compound & system & method & shortest bond length from Fe to the ligand's carbonyl O [Å] & longest bond length from Fe to the ligand's carbonyl O [Å] & length of the shortest Fe–OH₂ bond [Å] & largest Fe–Ow bond distance [Å] \\
\hline
[Fe(C₅H₇O₂)(H₂O)₄]²⁺ dissolved in water & octahedral, sextet, ligand bound by 2 carbonyl O; ligand, in any protonation state: acetylacetonate & B3LYP-D4/C-PCM with no outer waters & 1.928 & 1.950 & 2.088 & 2.105 \\